Simulation summary

formula & symmetry & functional & shear elastic modulus [GPa] & Young modulus [GPa] \\
\hline
rhombohedral NaMgScWO$_6$ & R3 & r2SCAN & 81 & 206 \\
tetragonal Ta$_2$Fe$_6$C & I4/mmm & r2SCAN & 83 & 219 \\
CuCr4VOS7 & R3m & r2SCAN & 37 & 95 \\
half-Heusler LaPtBi & - & r2SCAN & 35 & 93 \\